According to PET-OMAD-S (machine-learned potential), InGa₂Sb₂P (Cmc2₁, No. 36) has an E_f of -0.14 eV/atom.
At the HSE level, Ga₅P₄Sb (Imm2, No. 44) (in the unit cell of In₅P₄Sb) shows a calculated band gap Eg of 0.00 eV.
At the HSE level, MgIn₂ZrN₄ (I4̄2m, No. 121) (remark: without LO-TO splitting) shows an ω_max(Γ) of 705 cm^-1.
According to HSE, Pb₄S₂SeTe (C2/m, No. 12) (remark: doubtful) has a harmonic average of the effective mass of holes over crystal directions of 0.140 mₑ.
At the r²SCAN+rVV10 level, IrRh (P4/mmm, No. 123) shows a N(E) within ~0.2 eV of EF of 1.045 states/eV per atom, a mean Fermi speed of 6.240 10⁵ m/s, a directionally averaged bare plasma frequency of 10.03 eV, an in-plane Drude plasma frequency of 10.11 eV, a ħω_p,c of 9.888 eV and an orientationally averaged ρλ figure of merit of 3.674 10⁻¹⁶ Ω m².
At the GGA-PBEsol level, NaAgGa₂S₄ (I4̄2m, No. 121) (remark: without LO-TO splitting) shows an ω_max(Γ) of 354 cm^-1.
According to MACE-MPA-0 (machine-learned potential), Al₃B₂P₃Sb₂ (R3m, No. 160) has a C44 of 32.03 GPa, a Poisson's ratio (Voigt–Reuss–Hill average) of 0.336, a theoretical Vickers hardness (Hv, empirical model) of 5.077 GPa, a polycrystalline P-wave velocity of 6.093 km s⁻¹, a S-wave velocity of the polycrystalline material of 3.027 km s⁻¹ and a Debye temperature derived from elastic moduli of 373.4 K.
According to DFT-LDA, SiCl₄ (I4̄2m, No. 121) has a lowest optical-branch frequency at the BZ center (negative for an imaginary mode) of 67.43 cm^-1.
According to HSE06+D3, InGaSe₂ (P3m1, No. 156) (at p = 0.5 GPa) has a lowest optical-branch frequency at the BZ center (negative for an imaginary mode) of 15.14 cm^-1.
According to GGA-PBEsol, LaScCu₂O₂Te₂ (P4mm, No. 99) (in the unit cell of YScCu₂O₂Te₂) has an average nearest-neighbor distance of 2.380 angstrom and an avg. NN distance at the La site (4 neighbors) of 2.341 angstrom.
According to DFT-LDA, HfS3 (P21/m) (+4.5% uniaxial strain along [010]) has a lowest optical-branch frequency at the BZ center (negative for an imaginary mode) of 71.32 cm^-1.
According to GGA-PBEsol, BaTa₂O₆ (P4/mmm, No. 123) has an atomic volume of 14.0 Å3/atom.